crystal & space group & system & method & remark & result \\
\hline
tetragonal Ag2 Al4 Pt1 Rh1 & #99 & - & PBEsol+SOC & - & mean density of states in a window of roughly ±0.2 eV centred on E$_{F}$ 0.349 states/eV per atom \\
A15 trivanadium silicide & #223 & -1% uniaxial strain along [110] & SCAN+rVV10 & - & mean density of states in a window of roughly ±0.2 eV centred on E$_{F}$ 1.392 states/eV per atom \\
monoclinic Cu2 S3 Se3 V2 & #6 & -0.75% uniaxial strain along [001] & optB88-vdW & - & mean density of states in a window of roughly ±0.2 eV centred on E$_{F}$ 0.583 states/eV per atom \\
cubic Bi1 O3 Ru1 & #221 & - & BEEF-vdW & - & mean density of states in a window of roughly ±0.2 eV centred on E$_{F}$ 0.724 states/eV per atom; spin polarization ratio near the Fermi energy -56.22 %; highest spin moment of any atom 0.837 μB \\
Ta3Cr2 & I4/mmm & - & WC & - & mean density of states in a window of roughly ±0.2 eV centred on E$_{F}$ 1.155 states/eV per atom \\
monoclinic Mn1 Se4 Si1 & #12 & -1% biaxial strain in the (100) plane & r2SCAN+rVV10 & - & mean density of states in a window of roughly ±0.2 eV centred on E$_{F}$ 0.119 states/eV per atom; spin polarization ratio near the Fermi energy 15.34 %; highest spin moment of any atom 3.212 μB; strain-induced change in total energy 1.885 meV/atom; average in-plane stress (tensile positive) -1.532 GPa \\
monoclinic Fe1 Ge2 Lu1 Zr1 & #12 & - & TM & - & mean density of states in a window of roughly ±0.2 eV centred on E$_{F}$ 0.659 states/eV per atom \\
Ta2Se3 & P21/m & +1.5% biaxial strain in the (001) plane & PBEsol & - & mean density of states in a window of roughly ±0.2 eV centred on E$_{F}$ 0.387 states/eV per atom; strain-induced change in total energy 4.030 meV/atom; average in-plane stress (tensile positive) 2.207 GPa \\
Mo3PtB4 & Pmmm & +0.5% uniaxial strain along [100] & optB88-vdW & - & mean density of states in a window of roughly ±0.2 eV centred on E$_{F}$ 0.493 states/eV per atom \\
LaCdGa2Al4 & P4/mmm & - & HSE12s & - & mean density of states in a window of roughly ±0.2 eV centred on E$_{F}$ 0.274 states/eV per atom \\
orthorhombic Ge2 Hf1 Ni1 & #31 & +3% biaxial strain in the (100) plane, other dimensions held & PBEsol & - & mean density of states in a window of roughly ±0.2 eV centred on E$_{F}$ 0.426 states/eV per atom; strain-induced change in total energy 20.64 meV/atom; average in-plane stress (tensile positive) 6.755 GPa \\
Cd2InVAs4 & I-4 & - & LDA & - & mean density of states in a window of roughly ±0.2 eV centred on E$_{F}$ 0.214 states/eV per atom \\
orthorhombic As1 Ca1 N1 Sr1 & #63 & on the lattice of SrCaAuN & optB88-vdW & - & mean density of states in a window of roughly ±0.2 eV centred on E$_{F}$ 0.398 states/eV per atom \\
rhombohedral Ag1 C1 O3 & #167 & - & PBEsol & - & mean density of states in a window of roughly ±0.2 eV centred on E$_{F}$ 0.502 states/eV per atom \\
orthorhombic Co2 Cu1 Pt1 & #47 & - & PBEsol+SOC & - & mean density of states in a window of roughly ±0.2 eV centred on E$_{F}$ 1.113 states/eV per atom; highest spin moment of any atom 1.679 μB; highest atom-resolved orbital moment m$_{L}$ in absolute value 0.086 μB \\
Pt3Ag5 & P4/mmm & - & WC & doubtful & mean density of states in a window of roughly ±0.2 eV centred on E$_{F}$ 0.741 states/eV per atom \\
inverse Heusler Fe2CoSi & F-43m & - & PBEsol+SOC & - & mean density of states in a window of roughly ±0.2 eV centred on E$_{F}$ 0.425 states/eV per atom; highest spin moment of any atom 2.599 μB; highest atom-resolved orbital moment m$_{L}$ in absolute value 0.048 μB \\
tetragonal Al1 Co1 Ga1 & #131 & - & r²SCAN & - & mean density of states in a window of roughly ±0.2 eV centred on E$_{F}$ 0.463 states/eV per atom; G$_{H}$ 79.71 GPa; Hill-averaged Young's modulus 200.2 GPa; elastic constant C$_{11}$ 280.1 GPa; elastic constant C$_{12}$ 26.78 GPa; elastic constant C$_{13}$ 72.56 GPa \\
hexagonal Ni6 Sn1 Zn1 & #187 & - & r²SCAN & - & mean density of states in a window of roughly ±0.2 eV centred on E$_{F}$ 0.880 states/eV per atom; spin polarization ratio near the Fermi energy -61.58 %; highest spin moment of any atom 0.316 μB \\
monoclinic Al3 Cu3 Ru4 & #8 & +1.6% biaxial strain in the (001) plane & PBEsol & - & mean density of states in a window of roughly ±0.2 eV centred on E$_{F}$ 0.868 states/eV per atom; strain-induced change in total energy 4.307 meV/atom; average in-plane stress (tensile positive) 3.416 GPa \\
Zr2HgAl & P4/mmm & - & BEEF-vdW & - & mean density of states in a window of roughly ±0.2 eV centred on E$_{F}$ 0.778 states/eV per atom; average v$_{F}$ 3.750 10⁵ m/s \\
hexagonal Al1 Co1 Mg3 Pt1 Y3 & #174 & - & LDA & doubtful & mean density of states in a window of roughly ±0.2 eV centred on E$_{F}$ 0.938 states/eV per atom \\
orthorhombic Ca1 Ir1 Mg2 & #63 & +0.5% biaxial strain in the (001) plane & LDA & - & mean density of states in a window of roughly ±0.2 eV centred on E$_{F}$ 0.402 states/eV per atom \\
tetragonal Ag6 Ca1 Sn2 & #123 & - & PBEsol & - & mean density of states in a window of roughly ±0.2 eV centred on E$_{F}$ 0.301 states/eV per atom; G$_{H}$ 20.17 GPa; Hill-averaged Young's modulus 55.62 GPa; elastic constant C$_{11}$ 115.7 GPa; elastic constant C$_{12}$ 31.89 GPa; elastic constant C$_{13}$ 73.66 GPa \\
trigonal Al5 Co1 Ni4 & #156 & at 2 GPa & MS1 & - & mean density of states in a window of roughly ±0.2 eV centred on E$_{F}$ 0.533 states/eV per atom; spin polarization ratio near the Fermi energy -20.95 %; highest spin moment of any atom 1.507 μB \\
orthorhombic Co2 Fe1 Ti2 & #71 & - & PBEsol & - & mean density of states in a window of roughly ±0.2 eV centred on E$_{F}$ 1.232 states/eV per atom; spin polarization ratio near the Fermi energy -18.05 %; highest spin moment of any atom 1.464 μB \\
orthorhombic Co1 Ni1 Zr2 & #38 & -2% uniaxial strain along [001] & TPSS & - & mean density of states in a window of roughly ±0.2 eV centred on E$_{F}$ 0.850 states/eV per atom; average v$_{F}$ 3.019 10⁵ m/s \\
tetragonal Co1 Fe1 Pt2 & #123 & on the lattice of MoCoPt2 & v2-sregTM & - & mean density of states in a window of roughly ±0.2 eV centred on E$_{F}$ 0.439 states/eV per atom; average v$_{F}$ 5.569 10⁵ m/s; spin polarization ratio near the Fermi energy -14.17 %; highest spin moment of any atom 3.149 μB \\
hexagonal Ca1 La2 Zn6 & #191 & -0.75% uniaxial strain along [0001] & mBEEF & - & mean density of states in a window of roughly ±0.2 eV centred on E$_{F}$ 0.711 states/eV per atom \\
tetragonal Co1 Mo2 & #140 & - & PBEsol & - & mean density of states in a window of roughly ±0.2 eV centred on E$_{F}$ 1.053 states/eV per atom; G$_{H}$ 119.4 GPa; Hill-averaged Young's modulus 314.2 GPa; elastic constant C$_{11}$ 428.8 GPa; elastic constant C$_{12}$ 228.6 GPa; elastic constant C$_{13}$ 195.2 GPa \\
hexagonal Ag1 In3 Ir2 Y3 & #189 & at 8 GPa & HSE06 & - & mean density of states in a window of roughly ±0.2 eV centred on E$_{F}$ 0.466 states/eV per atom \\
hexagonal Fe2 La1 Pb1 & #194 & - & HSE06 & - & mean density of states in a window of roughly ±0.2 eV centred on E$_{F}$ 0.352 states/eV per atom; spin polarization ratio near the Fermi energy -32.17 %; highest spin moment of any atom 2.836 μB \\